formula; case; functional; remark; result
an α-In2Se3-type monolayer of AlInS3 (S-Al-S-In-S from the bottom); the polar form is the one with its fourfold metal below, in the reversed form with its fourfold metal above, on the polar form's lattice; HSE06 on r2SCAN+rVV10 geometries; not checked against measurements; calculated electronic band gap 2.63 eV
low-cristobalite SiO₂(101) carrying 4.9 single silanol (≡Si–OH) sites per nm²; etch step (*O)3SiBr + HCl(g) → (*O)2SiBrCl + *OH (HCl breaking the Si-O back bond), 1.63 nm² surface cell; HSE06-D3(BJ)//r2SCAN+rVV10; not checked against measurements; ΔE_ads prior to reaction (< 0 when bound) -0.48 eV